Calculated properties

Formula  Space group  Case  Functional  Remark  ²⁷Al isotropic hyperfine coupling constant [MHz]  ²⁷Al anisotropic hyperfine constant b (A∥ = a + 2b) [MHz]
alpha-aluminum oxide  -  C–Zn complex (C_O–Zn_Al), charge 0, spin 1/2, about C1 symmetry, nucleus: Al with 6 O at 1.83 to 1.98 Å, 2.89 Å from the atom with the most spin  PBEsol on HSE06 geometries  this charge is never the stable one; the isotropic part lacks core polarization  24.0  1.80
wurtzite AlN  P63mc  Co on Al's site, charge -1, spin 3/2, about C3v symmetry, nucleus: Al with 4 N at 1.84 to 1.91 Å, 3.11 Å from the atom with the most spin, mean of 6 alike  DD-PBE0 on HSE06 geometries  the isotropic part lacks core polarization  1.14  0.56